Computed values

* cubic ZrIr (space group Pm-3m): optB88-vdW spin moment of Ir 0.00 μB